Simulation summary

Within r2SCAN, VMn3P4 (space group Pm, no. 6) is found to have a bulk modulus B of 48 GPa.
LaMg2Cu2 (space group C2/m) was studied in r2SCAN, where its bulk modulus B equals 56 GPa.
Within r2SCAN, Cs2SiS3 (space group C2/m) is found to have a bulk modulus B of 16 GPa.
Within r2SCAN+rVV10, MgBeTe2 (space group I-42d, no. 122) is found to have a bulk modulus B of 48 GPa.
K2NiF4-type barium orthoplumbate was studied in r2SCAN+rVV10, where its bulk modulus B equals 102 GPa.
Within r2SCAN, CdZn4S5 (space group Imm2, no. 44) is found to have a bulk modulus B of 74 GPa.
Within r2SCAN, Mn3Rh (space group Cmcm, no. 63) is found to have a bulk modulus B of 120 GPa.
TiVP (space group Pnma) was studied in r2SCAN, where its bulk modulus B equals 197 GPa.